First-principles data

Within MS1, Pt5Al6 [Immm, no. 71] is found to have a reflectance at 589 nm of 57.39 %, a refractive index at 589 nm of 2.305, an extinction coefficient at 589 nm of 3.273, a refractive index at 193 nm of 2.012 and an extinction coefficient at 193 nm of 1.697. ordered Mg0.5Zn0.25Cd0.25O [C2/m, no. 12] was studied in HSE06+BSE, where its reflectance at 589 nm equals 12.06 % and its refractive index at 589 nm equals 2.064. RePd6Au2 [C2/m, no. 12] was studied in TPSS, where its reflectance at 589 nm equals 68.90 %, its refractive index at 589 nm equals 2.833, its extinction coefficient at 589 nm equals 4.663, its refractive index at 193 nm equals 1.101 and its extinction coefficient at 193 nm equals 1.632. Ru2BiO6 [P-31m, no. 162] (+3% biaxial strain in (0001), no Poisson relaxation) was studied in OFR2, where its reflectance at 589 nm equals 26.09 %, its refractive index at 589 nm equals 2.778, its extinction coefficient at 589 nm equals 0.872, its refractive index at 193 nm equals 1.959 and its extinction coefficient at 193 nm equals 1.689. Within B3PW91, ordered Hg0.125Zn0.875S0.875Se0.125 [P3m1, no. 156] is found to have a reflectance at 589 nm of 17.21 %, a refractive index at 589 nm of 2.416, an extinction coefficient at 589 nm of 0.073, a refractive index at 193 nm of 2.845 and an extinction coefficient at 193 nm of 1.204. Within WC, Fe4AlSi3 [P4/mmm, no. 123] ((100) in-plane biaxial strain of -2.4%) is found to have a reflectance at 589 nm of 52.42 %, a refractive index at 589 nm of 3.540, an extinction coefficient at 589 nm of 3.025, a refractive index at 193 nm of 3.121 and an extinction coefficient at 193 nm of 1.819. Within DFT (PBEsol), Ag2GeSTe2 [Cmc21, no. 36] (uniaxial strain ε = -1.6% along [100]) is found to have a reflectance at 589 nm of 29.75 %, a refractive index at 589 nm of 2.913, an extinction coefficient at 589 nm of 1.129, a refractive index at 193 nm of 1.519 and an extinction coefficient at 193 nm of 1.929. Within rev-vdW-DF2, AgC4As3 [Ima2] is found to have a reflectance at 589 nm of 44.34 %, a refractive index at 589 nm of 3.037, an extinction coefficient at 589 nm of 2.351, a refractive index at 193 nm of 1.377 and an extinction coefficient at 193 nm of 1.649. RuCuAl3 [I4mm, no. 107] was studied in r2SCAN-L, where its reflectance at 589 nm equals 47.05 %, its refractive index at 589 nm equals 3.191, its extinction coefficient at 589 nm equals 2.558, its refractive index at 193 nm equals 1.412 and its extinction coefficient at 193 nm equals 2.561. Within DFT (PBEsol), Hf2ZrN2 [R3m] (at 5 GPa) is found to have a reflectance at 589 nm of 55.40 %, a refractive index at 589 nm of 2.709, an extinction coefficient at 589 nm of 3.247, a refractive index at 193 nm of 2.296 and an extinction coefficient at 193 nm of 1.841. CaCr7O12 [Im-3, no. 204] was studied in DFT (r2SCAN), where its reflectance at 589 nm equals 13.37 %, its refractive index at 589 nm equals 2.147, its extinction coefficient at 589 nm equals 0.091, its refractive index at 193 nm equals 1.993 and its extinction coefficient at 193 nm equals 1.434. Within HLE16, RhSeSO8 [Cm, no. 8] is found to have a reflectance at 589 nm of 16.30 %, a refractive index at 589 nm of 2.325, an extinction coefficient at 589 nm of 0.234, a refractive index at 193 nm of 1.475 and an extinction coefficient at 193 nm of 0.419.